Simulation summary

We ran r²SCAN+rVV10 on a Ni adatom on W(110) and found that its closest W separation at the diffusion saddle point (lowest-barrier hop) is 2.34 Å, its height above the topmost atom of the clean surface at the saddle point of the lowest-barrier hop is 1.86 Å, its Bader charge in the transition state (TS) of the easiest hop is -0.32 e and its absolute value of the Hirshfeld-projected spin moment on the adatom, easiest-hop TS is 0.00 Bohr magnetons.